Computed values

| compound | space group | case | method | net magnetic moment μ [μ_B/atom] |
|---|---|---|---|---|
| hexagonal uranium monoantimonide (USb) | P6₃/mmc | starting from the wurtzite structure | PBEsol | 1.46 |
| orthorhombic CaCoIn | Pnma | in the CaRhIn lattice | r2SCAN | 0.56 |